First-principles data

periclase (magnesia), complex formed by a scandium dopant on a magnesium site and hydrogen at an interstitial site (Sc_Mg–H_i), charge 0, atom: Sc with 1 H at 1.72 Å and 6 O at 2.17 to 2.19 Å, part of the defect
functional: r2SCAN ΔSCF
remark: such values missed their lab check, which had only other elements
core-level Sc 2p binding-energy shift (relative to Sc on Mg's site at charge +1): -1.52 eV
initial-state part of the Sc 2p shift (relative to Sc on Mg's site at charge +1): -1.11 eV
final-state (screening) part of the Sc 2p shift (relative to Sc on Mg's site at charge +1): -0.41 eV

2H-aluminium nitride, complex formed by a scandium dopant on an aluminum site and hydrogen at an interstitial site (Sc_Al–H_i), charge +1, atom: Sc with 4 N at 2.03 to 2.13 Å, part of the defect
functional: r2SCAN ΔSCF
remark: such values missed their lab check, which had only other elements
core-level Sc 2p binding-energy shift (relative to Sc on Al's site at charge 0): 1.13 eV
initial-state part of the Sc 2p shift (relative to Sc on Al's site at charge 0): 1.19 eV
final-state (screening) part of the Sc 2p shift (relative to Sc on Al's site at charge 0): -0.06 eV

tetragonal strontium titanium oxide, complex formed by a scandium dopant on a titanium site and a scandium dopant on a titanium site (Sc_Ti–Sc_Ti), charge 0, atom: Sc with 6 O at 1.98 to 2.55 Å, part of the defect
functional: HSE06 ΔSCF on r2SCAN geometries
remark: such values missed their lab check, which had only other elements
core-level Sc 2p binding-energy shift (relative to Sc on Ti's site at charge -1): 0.07 eV

monoclinic zirconium oxide [P21/c, No. 14], complex formed by a chlorine dopant on an oxygen site and a scandium dopant on a zirconium site (Cl_O–Sc_Zr), charge 0, on the O site with 3 Zr at 2.05 to 2.16 Å, atom: Sc with 6 O at 2.03 to 2.56 Å and 1 Cl at 2.39 Å, part of the defect
functional: r2SCAN ΔSCF
remark: such values missed their lab check, which had only other elements
core-level Sc 2p binding-energy shift (relative to Sc on Zr's site at charge -1): 0.11 eV
initial-state part of the Sc 2p shift (relative to Sc on Zr's site at charge -1): 0.13 eV
final-state (screening) part of the Sc 2p shift (relative to Sc on Zr's site at charge -1): -0.02 eV

HfZrO4 [Pc], Sc on Hf's site next to Ta on Hf's site, polar orthorhombic phase, Hf and Zr in alternate (001) planes, charge 0, atom: Sc with 7 O at 2.06 to 2.42 Å, part of the defect
functional: HSE06 ΔSCF on r2SCAN geometries
remark: such values missed their lab check, which had only other elements
core-level Sc 2p binding-energy shift (relative to Sc on Hf's site at charge -1): 0.16 eV

bixbyite scandium(III) oxide, complex formed by a zirconium dopant on a scandium site and an oxygen-site vacancy (Zr_Sc–V_O), charge +1, on the Sc site with 6 O at 2.08 to 2.16 Å, atom: Sc with 5 O at 2.06 to 2.14 Å, 2.1 Å from the defect
functional: PBEsol ΔSCF on r2SCAN geometries
remark: such values missed their lab check, which had only other elements
core-level Sc 2p binding-energy shift (relative to the same site in the perfect crystal): -0.40 eV
core-level Sc 2p binding-energy shift (relative to the mean over Sc's sites in the perfect crystal): -0.42 eV